formula	symmetry	method	result
Cs₃AuH₄	Imm2	r2SCAN+rVV10	energy of formation -0.25 eV/atom
ordered RbI₀.₇₅Cl₀.₂₅	Cmmm	r2SCAN+rVV10	mean Bader basin volume (Rb) 30.4 Å³; mean Bader basin volume (I) 62.7 Å³; mean Bader basin volume (Cl) 44.4 Å³
LaAgAs₂	Fmm2	r²SCAN	energy of formation -0.95 eV/atom
Y5Pd4Al	P4/mmm	r²SCAN	width of hyperbolic range 0.00 eV; mean interband ε2 from 800 to 2500 nm 28
La₄InSi	P2₁/m	r²SCAN	volume 31.6 Å³/atom
HgCdGeSe4	I-4	r2SCAN+rVV10	volume 26.4 Å³/atom
Ta₂Cr₄C₃As₃	C2/c	r²SCAN	mean Bader basin volume (Ta) 12.0 Å³; mean Bader basin volume (Cr) 9.3 Å³; mean Bader basin volume (C) 11.7 Å³; mean Bader basin volume (As) 19.4 Å³
Ag₅AtF₄	C2/m	r²SCAN	states at Fermi level with spin-orbit coupling 0.003 per eV per atom
Rb2CuPdF6	I4/mmm	r²SCAN	distance to the next valence band of its spin 0.37 eV
Cd2SnBr6	C2/m	r2SCAN+rVV10	mean Bader charge (Cd) 1.08 e; mean Bader charge (Sn) 1.17 e; mean Bader charge (Br) -0.56 e
C12H7FeNO3S3	P21	r2SCAN+rVV10 shifted to the HSE06 gap	onset of direct absorption at 10 per μm 1.75 eV; efficiency of an ideal solar cell 0.5 μm thick by direct absorption 21.4 %
Sc₃MnIn₃Ge₂	P-62m	r²SCAN	mean Bader basin volume (Sc) 12.8 Å³; mean Bader basin volume (Mn) 17.4 Å³; mean Bader basin volume (In) 23.5 Å³; mean Bader basin volume (Ge) 27.4 Å³